Calculated properties

HSE06-D3(BJ)//r²SCAN+rVV10 predicts that the reaction N-H* + HfCl4 → N-HfCl3* + HCl (first ligand exchange) on alpha-cristobalite SiO2 (101) with NH2 sites at an areal density of 4.9 per nm² (periodic surface cell, 1.63 nm²) (remark: not checked against measurements; the surface is metastable, as it has a lower form) has an adsorption energy before reaction (negative if bound) of -1.81 eV, a ΔE_rxn from the separated reactants to the separated products of -0.38 eV, a product-complex energy relative to the separated reactants (products adsorbed, not yet desorbed) of -0.70 eV and a product desorption energy of 0.32 eV.